DFT results

Q: What does HSE06 give for monoclinic thulium aluminum garnet (Pm) (remark: 4f levels left out)?
A: The calculated Eg (direct) is 6.83 eV.